Computed values

[r2SCAN] Ca3LaNi8 [R3m], neutral Ni vacancy (site 2 of 4), 36-atom cell: mean radial displacement of the defect's first coordination shell (positive outward) = 0.085 angstrom, maximum host-atom displacement = 0.135 angstrom
[r2SCAN] W3RhB3 [Cmcm], neutral B vacancy (next to 1 B), 42-atom cell: mean radial displacement of the defect's first coordination shell (positive outward) = -0.042 angstrom, maximum host-atom displacement = 0.141 angstrom
[r²SCAN+D3(BJ)] W₆PCl₁₇ [Imm2], neutral Cl-site vacancy (VCl) (site 2 of 8), 24-atom simulation cell: mean radial displacement of the defect's first coordination shell (positive outward) = 0.074 angstrom, maximum host-atom displacement = 0.175 angstrom
[r2SCAN] LaIr4B4 [P42/n], neutral Ir vacancy, 36-atom cell: mean radial displacement of the defect's first coordination shell (positive outward) = -0.037 angstrom, maximum host-atom displacement = 0.242 angstrom
[r2SCAN] Sr3CaRh8 [Cm], neutral Sr vacancy (next to 3 Ca, 12 Rh and 1 Sr), 36-atom cell: mean radial displacement of the defect's first coordination shell (positive outward) = -0.105 angstrom, maximum host-atom displacement = 0.375 angstrom
[r2SCAN] Ba₂LaRuO₆ [R3̄], neutral O-site vacancy (VO), 30-atom simulation cell (remark: not the ground state): mean radial displacement of the defect's first coordination shell (positive outward) = 0.022 angstrom, maximum host-atom displacement = 0.784 angstrom
[r2SCAN] Hf2Mn3Fe [R-3m], neutral Hf-on-Fe antisite, 24-atom cell: mean radial displacement of the defect's first coordination shell (positive outward) = 0.083 angstrom, maximum host-atom displacement = 0.085 angstrom
[r2SCAN] Ru3GaAl2 [Cmmm], neutral Ga-on-Al antisite, 24-atom cell: mean radial displacement of the defect's first coordination shell (positive outward) = -0.009 angstrom, maximum host-atom displacement = 0.022 angstrom